Simulation summary

tetragonal Cr2W3(110) slab (No. 123), t_film = 8.6 Å by TM → vacuum work function 4.9 eV
MnP-type WP (Pnma), (110) surface, 8.4 Å film by rev-vdW-DF2 → vacuum work function 4.8 eV
tetragonal Al5Fe3(110) slab (No. 123), t_film = 6.2 Å by r²SCAN (remark: doubtful) → vacuum work function 4.5 eV
monoclinic CeSrI4(100) slab (No. 15), t_film = 8.3 Å by GGA-PBEsol → vacuum work function 3.8 eV